Computed values

When AuMn4Tb [F-43m, #216] is calculated with PET-OMat-S (machine-learned potential) (remark: not the ground state; without LO-TO splitting), the highest zone-center phonon frequency is 210 cm⁻¹.
When C3Ta3W2Zr [P3m1, #156] is calculated with GGA-PBEsol (remark: without LO-TO splitting), the highest zone-center phonon frequency is 674 cm⁻¹.
We ran SevenNet-l3i5 (machine-learned potential) on Li2O4Rb2Rh [C2/m, #12] (remark: without LO-TO splitting) and found that its highest zone-center phonon frequency is 680 cm⁻¹.
We ran GGA-PBEsol on MgCd3Po4 [P-43m] (remark: without LO-TO splitting) and found that its highest zone-center phonon frequency is 224 cm⁻¹.